DFT results

With r2SCAN+D3(BJ), we obtain for LaHTe2 in P21/m, no. 11 an E_f of -1.08 eV per atom.
With N12, we obtain for Ba4TeSe3 in R-3m (remark: doubtful: it includes the strain energy of another functional's geometry) an E_f of -1.83 eV per atom.